DFT results

compound & symmetry & case & theory & remark & result \\
\hline
gas-phase reaction RuH2(PF3)4 → Ru(PF3)4 + H2 & - & - & a collision-limit estimate on r2SCAN-D4//PBE0-D3(BJ) with Lindemann falloff & not checked against measurements & log10 of an upper bound on the rate constant in s⁻¹ (300 °C, in 100 Pa of N2) 2.6 \\
amorphous In-Ga-Zn oxide (In:Ga:Zn = 1:3:2) & - & O atom (bonded to 2 In, 1 Ga and 1 Zn; 3.81 Å from the defect) at interstitial H (charge +1; as a hydroxyl; nearest metals Ga at 2.4 Å, In at 2.7 Å, In at 2.7 Å, Ga at 3.0 Å and Zn at 3.3 Å) & r²SCAN & such values missed their lab check; a learned potential made the glass & quadrupole coupling C_Q of ¹⁷O -3.06 MHz; field-gradient asymmetry η 0.55 \\
clean (001) surface of C54-type TiSi2 & - & reaction Hf(NMe2)4 → C8H23HfN4* + H* (by C-H scission; Hf(NMe2)4 = tetrakis(dimethylamido)hafnium) at a full inhibitor layer of acetylacetone (enol) (bound by Hacac → C5H7O2* + H*; 2.6 per nm²), 1.57 nm² periodic slab model & rev-vdW-DF2//r2SCAN+rVV10 & not checked against measurements; other bonds change too; the slab has a lower form & reaction energy (from the separated reactants to the adsorbed products) -0.25 eV \\
a-Si2N2O & - & one N2 molecule, bottleneck in one glass model, ring made of 6 Si, 5 N and 1 O atoms, centred 1.88 Å from the nearest unperturbed host atom, closest guest–host contact N–O at 2.18 Å & r2SCAN on r2SCAN+rVV10 geometries & not checked against measurements; a learned potential made the glass; for the intact gas, which may also react with the glass & barrier to permeation (highest point of the easiest path through the glass, relative to the free gas) 3.53 eV; barrier to diffusion (highest point of the easiest path through the glass, relative to the lowest site) 3.57 eV \\
acetylacetonate species Zn(C2H5)(acac) adsorbed on the (111) face of nickel & - & acac: acetylacetonate & optB88-vdW//rev-vdW-DF2 & the same calculation in rev-vdW-DF2 missed its lab check; some starts fell apart, so it may be short-lived & adsorption energy (negative if bound) -2.00 eV; formation energy (against Zn(s), CH4(g), H2O(g) and H2(g)) 4.79 eV \\
WF6 + Si2H6 → WHF5 + SiH3SiH2F (gas-phase ligand exchange) & - & - & ωB97X-D3(BJ) & - & activation entropy at 298 K and 1 bar (from separated reactants, singlet path) -147.7 J/(mol K); zero-point contribution to the activation enthalpy (from separated reactants, singlet path) 8.2 kJ/mol \\
amorphous SiO2 on monolayer MoS2 & - & S atom (bonded to 3 Mo at 2.39 Å; 2.8 Å from the defect's centre; 1.5 Å into the monolayer MoS2 from the interface) at an O dangling bond (backed by one Si) (charge -1; 0.7 Å into the amorphous SiO2 from the interface) in a stack & r2SCAN ΔSCF on HSE06+D3(BJ) geometries & atoms' shifts narrowly missed their lab check; one small model of the interface & core-level S 2p binding-energy shift (relative to the mean line inside the monolayer MoS2 without the defect) -0.48 eV \\
thermal ALD of Mo on Mo(321) using CpMo(CO)2(NO) followed by O2 & - & doses: 10 Pa for 2 s then 100 Pa for 10 s, with 5 s purges & a mean-field microkinetic model on RPBE//rev-vdW-DF2 (worse than guessing on published processes) & this model missed its lab check; every site acts as a step edge in the model; the model has no sink for the precursor's carbon, so any that stays limits growth; saturation is unsure, as dense layers rebuild the surface; no growth of Mo, with solid Mo4O11 favoured; that may be false, as this functional puts deposition too far uphill; not yet steady & net Mo growth per cycle (100 °C) 0.012 atoms/nm²; net Mo growth per cycle (200 °C) 0.012 atoms/nm² \\
gas-phase reaction GaMe2(OEt) → GaHMe2 + MeCHO & - & - & transition-state theory on CCSD(T)//PBE0-D3(BJ) & not checked against measurements; the saddle lies below the separated products & log10 of the high-pressure rate constant in s⁻¹ (200 °C) -2.1; log10 of the high-pressure rate constant in s⁻¹ (300 °C) 0.6; log10 of the high-pressure rate constant in s⁻¹ (400 °C) 2.5 \\
the gas-phase dissociative ionization e⁻ + RhCp(CO)(PMe3) → RhCp(CO)⁺ + PMe3 + 2 e⁻ & - & - & r2SCAN-D4//ωB97X-D3(BJ) & not checked against measurements & thermochemical threshold energy at 0 K 9.53 eV \\
O/Cu(100) adsorption system (θ_O = 1/4 ML) & - & - & RPBE & the added element's arrangement is assumed & work function 4.90 eV \\
bare TiN(100) surface & - & C atom (bonded to H and 2 C; one of 3 alike) of intact adsorbed (benzene)(1,3-cyclohexadiene)ruthenium, coverage 0.86 × 10¹⁴ cm⁻² & r2SCAN on r2SCAN+rVV10 geometries & partly dissociated, with a bond stretched by over 18% & Bader charge of C (ground state) -0.10 e; Bader charge of C (with the core hole, counting its charge) -1.26 e; adsorbate's gain of Bader electrons with the core hole (which overstates the charge transfer) 0.96; range of the initial-state C 1s shifts over the like atoms (highest less lowest) 0.35 eV \\
the gas-phase reaction Zr(MeCp)(NEtMe)3 → Zr(MeCp)(NEtMe)2 + NEtMe & - & - & a collision-limit estimate on r2SCAN-D4//PBE0-D3(BJ) & not checked against measurements & log10 of an upper bound on the high-pressure rate constant in s⁻¹ (200 °C) -14.5; log10 of an upper bound on the high-pressure rate constant in s⁻¹ (300 °C) -8.4; log10 of an upper bound on the high-pressure rate constant in s⁻¹ (400 °C) -4.1 \\
Ge & Fd-3m & Ge vacancy at the core of a Lomer edge dislocation, Burgers vector 1/2⟨110⟩, line along ⟨110⟩, glide plane (001), core structure: 5/7 ring, one defect per 16.1 Å of line & r²SCAN & the crystal between the cell's cores is strongly sheared & relaxation volume (in the bulk, charge 0) -21.6 Å³ \\
interstitial H in amorphous In-Ga-Zn oxide (In:Ga:Zn = 4:1:1) & - & Fermi level at the conduction band minimum, against ½H2 & DD-PBE0 & a learned potential made the glass; the activation energy is too high, to judge by measurements & standard deviation over samples of the lowest formation energy plus long-range migration barrier (charge +1) 0.07 eV \\
diamond-cubic Ge (Fd-3m) with 3.12% of its atoms replaced by As (1.4×10²¹ cm⁻³) & - & neutral dopants arranged periodically, fixed undoped r2SCAN cell, without spin-orbit interaction, E_c evaluated at L & LAK on r2SCAN geometries & not checked against measurements & energy of the conduction valley at Γ relative to the band edge (undoped host) 0.032 eV; change on doping in the energy of the conduction valley at Γ relative to the band edge -0.142 eV; energy of the conduction valley at 0.81 of the way from Γ to X relative to the band edge (undoped host) 0.301 eV; change on doping in the energy of the conduction valley at 0.81 of the way from Γ to X relative to the band edge 0.022 eV \\
slab model of the orthorhombic Pca21 Hf0.5Zr0.5O2 (001) surface (free-standing, 8 cation layers) & - & polar axis along c, alternating Hf and Zr planes, 2 H2O adsorbed on each surface and 1 H⁺ transferred from the positive to the negative surface per 26 Å² cell & r2SCAN+rVV10 & not checked against measurements & mean bond length in cation layer 1 (counted from the polarization's positive face) 2.137 Å; mean bond length in cation layer 2 (counted from the polarization's positive face) 2.141 Å; mean bond length in cation layer 3 (counted from the polarization's positive face) 2.141 Å; mean bond length in cation layer 4 (counted from the polarization's positive face) 2.140 Å; mean bond length in cation layer 5 (counted from the polarization's positive face) 2.140 Å; mean bond length in cation layer 6 (counted from the polarization's positive face) 2.139 Å \\
interstitial hydrogen in amorphous indium gallium zinc oxide (In:Ga:Zn = 10:1:1) & - & average over samples & r²SCAN & a learned potential made the glass; the activation energy is too high, to judge by measurements & long-range migration barrier from the deepest site (charge +1) 1.43 eV \\
atomic Cl adsorbed on α-cristobalite SiO2(101) with 4.9 Cl per nm² & - & coverage 0.61 per nm² & ωB97M-V//r2SCAN+rVV10 & not checked against measurements & adsorption energy (negative if bound) -0.19 eV; adsorption energy (against half a free Cl2 molecule) 1.06 eV \\
gaseous GaMe(CF3)⁻ & - & singlet, anion of: methyl(trifluoromethyl)gallium & ωB97X-D3(BJ) & - & shortest Ga-C distance (center to ligand) 2.074 Å; longest Ga-C distance (center to ligand) 2.191 Å; C-Ga-C angle 91 degrees \\
V_O–S complex near the a-Al2O3/a-InGaZnO4 interface & - & 0.2 angstroms inside the InGaZnO4 (amorphous) from interface 1 & HSE & one site in one model; one charge is only metastable; the glass itself may hold the carrier; includes a wider rearrangement of the stack; this method missed its lab check & transition level above valence band of amorphous InGaZnO4 (+4/+3) 3.10 eV \\
substitutional Cl on the Ru site at the RuAl(110)/Ti(0001) coincidence interface & - & one solute atom per 1.26 nm², matched at 10:18 surface cells, rotated by 5.3°, Ti strained by -2.2% and -4.2% & r²SCAN & not checked against measurements; an idealized interface, with no sites tried inside the Ti; a lower structure may exist; a lower, rearranged form isn't counted & segregation energy from a substitutional site in bulk RuAl (negative if bound) (most stable site) -1.28 eV \\
bare W(110) slab & - & reaction [C5H4N]* + Mo(PhEt)2 → [C5H4N]Mo(PhEt)* + PhEt (Mo(PhEt)2 = bis(ethylbenzene)molybdenum) at a full inhibitor layer of pyridine (bound by pyridine → C5H4N* + ½ H2; 4.7 per nm²), less one molecule per cell,, surface cell area 1.48 nm², p = 10 Pa & transition-state theory on rev-vdW-DF2//r2SCAN+rVV10 & not checked against measurements; from a constrained structure, not a true saddle; the top may be a constrained point on the way into the layer; with estimated vibrations & log10 of the rate constant of the reaction from the adsorbed state in s⁻¹ (250 °C) -14.2 \\
MoCp adsorbed on Si-terminated Mo3Si(110) & - & - & r2SCAN+rVV10//rev-vdW-DF2 & the same calculation in rev-vdW-DF2 missed its lab check & formation energy (against Mo(s), CH4(g) and H2(g)) 4.88 eV \\
hydroxylated monoclinic HfO2(-111), with 2.3 terminal OH and 2.3 bridging OH per nm² & - & C atom (bonded to 2 H and 2 C) of intact adsorbed Si(nPr)(OMe)3, coverage 0.76 per nm² & HSE06 ΔSCF on r2SCAN+rVV10 geometries & its lab check passed, but had no case like this & core-level C 1s binding energy (from the vacuum level of the adsorbate-free surface, calibrated to one measured line) 289.37 eV \\
surface reaction CH3CH* + O* ⟶ CH2CH* + OH* on the Ru(10-15) slab & - & - & optB88-vdW//rev-vdW-DF2 & the same calculation in rev-vdW-DF2 missed its lab check & activation barrier from the separately adsorbed reactants 1.58 eV \\
gas-phase dissociative ionization e⁻ + RuCpEt(CO) → RuEt(CO)⁺ (rearranged) + Cp + 2 e⁻ & - & - & ωB97M-V//ωB97X-D3(BJ) & not checked against measurements; a ground state's spin is unsure & thermochemical threshold energy at 0 K 11.04 eV \\
gaseous ZnEt2(NCMe) & - & name: (acetonitrile)diethylzinc & ωB97X-D3(BJ) & - & Hirshfeld charge on the Zn atom 0.43 e; Hirshfeld charge on each ethyl ligand -0.29 e; Hirshfeld charge on the acetonitrile ligand 0.14 e \\
reaction SiHCl3* → SiHCl2* + Cl* on tetragonal WSi2(112) & - & - & non-spin-polarized r2SCAN+rVV10//rev-vdW-DF2 & the same calculation in rev-vdW-DF2 missed its lab check; these minima needn't be the lowest & forward barrier from the local minimum just before the transition state 0.596 eV; reverse barrier from the local minimum just after the transition state 2.072 eV \\
wurtzite AlN & - & W interstitial, charge state q = 0 & r²SCAN & - & on-site force constant of W (softest direction) 31.2 eV/Å²; on-site force constant of W (intermediate direction) 54.8 eV/Å²; on-site force constant of W (stiffest direction) 54.8 eV/Å² \\
the aqueous equilibrium [Cu(NO3)(H2O)3] + NO3⁻ ⇌ [Cu(NO3)2(H2O)2]⁻ + H2O & - & ligand, in any protonation state: nitrate & PBE0-D3(BJ)/SMD//B3LYP-D4 with no outer waters & the same calculation in ωB97M-V/SMD missed its lab check; the method's mean absolute error on like measurements is 8.8 log units & log10 of the binding constant at 25 °C 0.3 \\
[Pb(NH2OH)(OH)(H2O)2]⁺ cation in water & - & seesaw, singlet, ligand bound by 1 amine N, protonated at O on N; ligand, in any protonation state: hydroxylamine & ωB97M-V/SMD//B3LYP-D4 with 12 explicit outer waters & - & total intrinsic atomic orbital charge on the outer waters 0.14 e \\